Calculated properties

| Compound | Space group | Case | Theory | Remark | Result |
|---|---|---|---|---|---|
| Al4SbPAs2 | Pm | uniaxial strain ∥ [001]: +0.75% | PET-MAD-S 1.6 (machine-learned potential) | - | V/N 23.9 Å³ per atom |
| HgCdI4 | P-4m2 | - | PET-MAD-S 1.6+D3(BJ) (machine-learned potential) | without LO-TO splitting | highest optical phonon frequency at Γ 163 cm⁻¹ |
| CuKH3 | I4/mcm | -1.5% (001) biaxial strain | PBE | - | ε_⊥ (normal to the (001) plane) 0.445 % |
| silica | I4/mmm | - | GLLB-SC | doubtful | orientationally averaged effective hole mass (harmonic average) 1.899 mₑ |
| Au2InSb | P-6m2 | lattice parameters set to InCu2Sb values | vdW-DF-cx | - | DOS within ~0.2 eV of E_F 0.263 states/eV per atom; ⟨v_F⟩ 10.26 10⁵ m/s |
| PZT 50/50 | P4mm | -1.2% (100) biaxial strain | PBE | doubtful | orientationally averaged effective hole mass (harmonic average) 0.541 mₑ |
| Cs2K4Co2O5 | P42/mnm | - | PBE+U | - | highest spin moment of any atom 2.510 μ_B |
| Ga3In5S8 | C2 | - | AM05 | - | formation energy -0.46 eV per atom |
| MoTiC | P3m1 | +1.2% (10-10) biaxial strain | PET-OMat-S (machine-learned potential) | doubtful: the cells may differ in a second way, such as a distortion that only some of them made, so their differences needn't come from the stated change | energy difference ΔE with respect to the unstrained lattice 3.747 meV per atom; mean in-plane stress (negative in compression) 4.165 GPa |
| Mg2SnGeO4 | Cm | -1% uniaxial strain along [100] | rev-vdW-DF2 | - | calculated direct band gap 2.197 eV |
| Au9FeSc4Si7 | P-6 | - | PBE | - | highest spin moment of any atom 3.200 μ_B |
| WSSe | - | two-dimensional structure, +1.6% in-plane biaxial strain | LDA | doubtful | E_vac − E_CBM 4.42 eV |
| Ge5SiN8 | Pm | +1% uniaxial strain along [010] | LDA | - | orientationally averaged effective hole mass (harmonic average) 1.512 mₑ |
| TaBiSr2O6 | I4/m | - | PBE | - | V/N 15.1 Å³ per atom |
| sodium yttrium sulfide | R-3m | - | PBE | - | elastic stiffness constant C33 66.96 GPa; elastic stiffness constant C44 23.01 GPa; Hill-averaged Poisson ratio 0.235; longitudinal sound speed in the polycrystalline material 5.170 km s⁻¹; speed of sound (shear waves, polycrystal) 3.043 km s⁻¹; θ_D from the mean sound velocity 353.4 K |
| Ba2ScNbO6 | P4/mmm | -0.5% uniaxial strain along [110] | PBE | - | energy difference ΔE with respect to the unstrained lattice 0.295 meV per atom; σ (uniaxial, tension positive) -1.197 GPa |
| VZrTi2N4 | C2/m | - | SevenNet-l3i5 (machine-learned potential) | - | frequency of the lowest Γ-point optical mode (negative values denote imaginary frequencies) 148.3 cm⁻¹ |
| LiAlS2 | P3m1 | +3% biaxial strain in the (0001) plane, other dimensions held | WC | - | energy difference ΔE with respect to the unstrained lattice 12.11 meV per atom; mean in-plane stress (negative in compression) 3.350 GPa |
| Pd8GeSi3 | Pm | - | PET-OMat-S (machine-learned potential) | - | V/N 14.7 Å³ per atom |
| elpasolite InKRb2F6 | - | +3.6% (001) biaxial strain | PBEsol | - | calculated E_gap 5.22 eV |
| Hf2PbSrO6 | I4mm | - | MACE-MPA-0 (machine-learned potential) | - | formation energy -3.13 eV per atom |
| Ca3SiGe5 | R3 | -2.4% (0001) biaxial strain | PBE | - | DOS within ~0.2 eV of E_F 0.100 states/eV per atom; energy difference ΔE with respect to the unstrained lattice 11.06 meV per atom; mean in-plane stress (negative in compression) -3.233 GPa |
| PbZn5 | R32 | - | PET-OMAD-S (machine-learned potential) | - | elastic stiffness constant C11 84.68 GPa; elastic stiffness constant C12 80.10 GPa; elastic stiffness constant C13 44.39 GPa; elastic stiffness constant C33 68.57 GPa; elastic stiffness constant C44 20.55 GPa |
| Mg3PAs | Pmm2 | +1.5% (010) biaxial strain | SevenNet-l3i5 (machine-learned potential) | - | V/N 23.7 Å³ per atom |